1. Ge(OH)F₂-SiH₃ cluster model of SiGe at the second transition state of germanium–silicon bond scission by OH⁻ in aqueous medium, 3 further explicit waters, etchant at 1 mol/L, associative path; at this point: Ge-Si breaks and H transfer: ωB97M-V/SMD//B3LYP-D4 Ge-Si WBO (bond to leaving group) 0.10, partial charge on the central Ge from IAO population analysis 1.85 e, IAO-derived partial atomic charge on the Si being displaced -0.24 e
2. fourth transition state in the aqueous oxidation of the Ge-Si bond of Ge(SiH3)(OH)2-SiH3 (a cluster model of SiGe) by H2O2, 6 further explicit waters, etchant at 1 mol/L, multistep oxidation; at this point: Ge-O forms, O-O breaks and 2 H transfers: ωB97M-V/SMD//B3LYP-D4 Ge-Si WBO (bond to leaving group) 0.35, partial charge on the central Ge from IAO population analysis 0.58 e, IAO-derived partial atomic charge on the Si being displaced 0.86 e, Wiberg index for the partially formed Ge-O bond 0.13
3. TS2 of H₂SO₅-mediated oxidation of the Ge-Si bond in the Ge(OH)₃-SiH₃ cluster (SiGe model) in aqueous solution, 3 further explicit waters, etchant at 1 mol/L, its parts already together, multistep oxidation; at this point: Ge-O forms, O-O breaks and 2 H transfers: ωB97M-V/SMD//B3LYP-D4 Ge-Si WBO (bond to leaving group) 0.05, partial charge on the central Ge from IAO population analysis 0.98 e, IAO-derived partial atomic charge on the Si being displaced 0.98 e, Wiberg index for the partially formed Ge-O bond 0.34